HSE06 hybrid DFT gives a Si dangling bond (backed by two Si and one Ge, a centre of the Pb family) with added OH near the interface of SiO2 on biaxially strained Si0.75Ge0.25(001) (in-plane lattice constant of Si) (0.9 Å deep in Si0.75Ge0.25, measured from interface 1) (remark: one site in one model; the site was built around H, so may be tight; a lower structure may be missing; includes a wider rearrangement of the stack; not checked against measurements) a binding energy (positive if bound) relative to a free OH radical (charge 0 before and after) of 4.91 eV, a binding energy (positive if bound) relative to a free OH radical (Fermi level at the VBM of Si0.75Ge0.25) of 4.91 eV, a binding energy (positive if bound) relative to a free OH radical (Fermi level at mid-gap of Si0.75Ge0.25) of 4.91 eV and a binding energy (positive if bound) relative to a free OH radical (Fermi level at the CBM of Si0.75Ge0.25) of 4.56 eV.

HSE06 hybrid DFT predicts that an O dangling bond (backed by one Si) with added OH near the interface of SiO2 on Si(001) (model 2) (3.8 Å into the amorphous SiO2 from interface 2) (remark: one site in one model; its depth differs with its charge; the site was built around H, so may be tight; a lower structure may be missing; not checked against measurements) has a binding energy (positive if bound) relative to a free OH radical (Fermi level at the VBM of Si) of 1.63 eV, a binding energy (positive if bound) relative to a free OH radical (Fermi level at mid-gap of Si) of 1.06 eV and a binding energy (positive if bound) relative to a free OH radical (Fermi level at the CBM of Si) of 0.50 eV.

HISS predicts that a Ge dangling bond (backed by three Ge) with added OH near the HfO2/Ge(001) interface (0.6 Å deep in Ge, interface 2, bottom Ge(001)/HfO2 interface) (remark: one site in one model; the site was built around H, so may be tight; a lower structure may be missing; the passivant also bonds to other atoms; a nearby site is lower; a lower state of another sort isn't counted; its depth differs with its charge; not checked against measurements) has a binding energy (positive if bound) relative to a free OH radical (charge 0 before and after) of 4.33 eV, a binding energy (positive if bound) relative to a free OH radical (Fermi level at the VBM of Ge) of 4.33 eV, a binding energy (positive if bound) relative to a free OH radical (Fermi level at mid-gap of Ge) of 4.12 eV and a binding energy (positive if bound) relative to a free OH radical (Fermi level at the CBM of Ge) of 3.65 eV.